DFT results

crystal	case	theory	Wiberg bond order (WBO) of the gallium–phosphorus bond to the leaving group	central Ga atomic charge (IAO) [e]	net atomic charge of the leaving P from IAO population analysis [e]
first intermediate species in the splitting of the Ga–P linkage of GaCl2(H2O)–PH2 (a molecular cluster model of GaP) by HCl attack in water	3 further explicit waters, etchant at 1 mol/L, its parts already together, a path on which the metal first binds the new group; at this point: with the bond whole and no new group other than water on the metal	ωB97M-V/SMD//B3LYP-D4	0.72	0.89	0.32
third transition state (TS3) in the mechanism by which HF breaks the Ga–P bond of Ga(OH)2(H2O)-PH2 (a cluster representing GaP) in water	3 further explicit waters, etchant at 1 mol/L, a path on which the metal first binds the new group; at this point: Ga-P breaks	ωB97M-V/SMD//B3LYP-D4	0.22	1.33	0.12